crystal; space group; system; theory; result
MgHf2N3; Pnma; (010) surface; r²SCAN; vacuum work function 2.2 eV
YCr2B6 (yttrium chromium boride); Immm; -; GGA-PBEsol; "rigidity modulus 184.6 GPa; E 443 GPa"